Simulation summary

When C22H12S4 (C2/c) is calculated with r²SCAN+rVV10, the electron effective mass m* is 2.80 m_e.
When EuIr2P2 (P3221) is calculated with r²SCAN shifted to the HSE06 gap, the RI (long-wavelength limit) is 5.46, the electronic dielectric constant is 29.8, the real part of the complex refractive index at 589 nm is 4.16, the static electronic birefringence is 0.442, the Δn(589 nm) is 0.487 and the direct optical absorption onset E_onset at 1 μm⁻¹ is 0.70 eV.